Calculated properties

Task: estimate the DFT-PBEsol result for diffusive transport of magnesium along the Rh(111)/TiN(111) coincidence interface (TiN terminated by N) (domain-matched at 16:13 surface unit cells, 13.9° twist, TiN carrying strains of -0.4% and -0.4%) (remark: the same calculation in r2SCAN missed its lab check; an idealized interface).
Answer: segregation energy relative to the most stable site in bulk Rh (negative = favourable) -1.18 eV

Q: What does binary-encounter-Bethe (BEB) theory on G0W0 levels//ωB97X-D3(BJ) give for gaseous AlCl2(hfac) (name: dichloro(hexafluoroacetylacetonato)aluminium) (remark: not checked against measurements)?
A: The total electron impact ionisation cross-section at 100 eV is 25.5 Å², the total electron impact ionisation cross-section at 200 eV is 22.0 Å², the total electron impact ionisation cross-section at 500 eV is 13.8 Å² and the total electron impact ionisation cross-section at 1000 eV is 8.63 Å².

Q: What does rev-vdW-DF2 give for SiH3Cl coadsorbed with a pre-existing acetylacetonate adlayer (2.6 acac per nm²) on a Co/Si-terminated CoSi(100) slab (1.56 nm² cell, acac: acetylacetonate) (remark: this method missed its lab check on clean surfaces)?
A: The binding energy to the surface (negative if bound) is -0.49 eV.

Task: estimate the transition-state theory on rev-vdW-DF2//r2SCAN+rVV10 result for the reaction O-AlMeCl* + O → O-AlCl(CH2)* + OH (hydrogen abstraction by a radical; following O-H* + AlMe2Cl → O-AlMeCl* + CH4; the grafted Al is bonded to one O and two OH of the surface) on hydroxylated α-Al2O3(0001), with 15.3 bridging OH per nm² (in-plane supercell area of 1.37 nm²) (remark: not checked against measurements).
Answer: log10 surface reaction rate constant (s⁻¹, from the adsorbed state, 100 °C) 10.4, log10 surface reaction rate constant (s⁻¹, from the adsorbed state, 200 °C) 10.9, log10 surface reaction rate constant (s⁻¹, from the adsorbed state, 300 °C) 11.2 and log10 surface reaction rate constant (s⁻¹, from the adsorbed state, 400 °C) 11.5

Q: What does LAK on r2SCAN geometries give for a Ga atom (bonded to 4 O at 1.80 to 1.88 Å) (the 2nd highest in coupling of 3 such) in amorphous Ga-Zn oxide (Ga:Zn = 1:2) (defect-free, quenched sample 4) (remark: such values missed their lab check; a learned potential made the glass)?
A: The ⁷¹Ga QCC (C_Q) is 14.5 MHz.

Task: estimate the HSE06 at r2SCAN's lattice result for Sc on Si's site next to interstitial F in 4H-SiC (P63mc) (4H polytype, charge 0, C1 symmetry).
Answer: fluorine–carbon bond distance in the defect center 1.410 Å

Q: What does G0W0@ωB97X-D3(BJ)//ωB97X-D3(BJ) give for gaseous Ge(OEt) (name: ethoxogermanium) (remark: not checked against measurements)?
A: The binding energy of occupied level 13 counted down from the HOMO, degenerate levels counted once is 24.1 eV and the binding energy of occupied level 14 counted down from the HOMO, degenerate levels counted once is 30.6 eV.

Q: What does RPBE//r2SCAN+rVV10 give for the etch step H2O2(g) → H2O (near the surface, with no covalent bond to it) + O (on the site's neighbour Si and a further Ge), with the surface's Si-Ge parted (the first reaction of H2O2 near the Si-Si back bond of (*Ge)(*GeH)(*Si)SiH) on Si0.5Ge0.5(100)-(2×1), with one H on each dimer atom (near the site: one Si that starts bonded to Si at 2.36, Si at 2.36, Si at 2.39 and Ge at 2.41 Å, 1.22 nm² cell) (remark: r2SCAN+rVV10 missed its lab check on barriers; another bond may react more easily; one random arrangement of the alloy)?
A: The E_act (adsorbed reactants → TS) is 0.81 eV, the ΔETS vs. isolated reactants is 0.96 eV, the back-reaction barrier is 4.24 eV and the overall activation energy (maximum energy increase from any state to any subsequent state) is 0.96 eV.

Q: What does DFT-HSE06 give for Ti_Ga in ZB gallium arsenide (charge -1, spin 1, about Td symmetry, nucleus: As with 4 Ga at 2.44 to 2.45 Å, 6.21 Å from the atom with the most spin, mean of 12 alike)?
A: The CQ(⁷⁵As) is -10.2 MHz, the asymmetry parameter η is 0.19 and the Voronoi spin population of the atom is 0.002 electrons.

Q: What does HSE06 on r2SCAN geometries give for a Ga atom (bonded to 4 O; 2.49 Å from the defect) at an O vacancy holding two H (charge +2; as one H on metal and a hydroxyl; the missing O was bonded to 3 In and 1 Ga; nearest metals In at 2.1 Å, In at 2.2 Å, Ga at 2.4 Å, In at 2.4 Å and Ga at 3.7 Å) in amorphous phase of In-Ga-Zn-O with 3:2:1 cation stoichiometry (remark: such values missed their lab check; a learned potential made the glass)?
A: The ⁷¹Ga QCC (C_Q) is 21.8 MHz.

Task: estimate the r2SCAN + T-matrix and Boltzmann transport result for Mn on Ge's site in diamond-cubic Ge (Fd-3m) (neutral, 3 unpaired electrons, 1e20 defects/cm³) (remark: this method missed its lab check; leaves out scattering by the defect's spin or reorientation).
Answer: reduction in lattice thermal conductivity at 300 K 51 % and defect contribution to the thermal resistivity at 300 K 17 m K/kW

Task: estimate the DFT-r2SCAN result for Au_B substitutional defect at a 90° Shockley partial with B core in BAs (boron arsenide) (F-43m) (Burgers vector 1/6⟨112⟩, line along ⟨110⟩, glide plane (111), core structure: glide set, with the double-period reconstruction, one defect per 13.5 Å of line) (remark: this method missed its lab check in Si).
Answer: defect–dislocation interaction energy, attraction counted as positive, Fermi energy 0.11 eV above the valence band edge 2.47 eV and defect–dislocation interaction energy, attraction counted as positive, Fermi energy 0.54 eV above the valence band edge 2.20 eV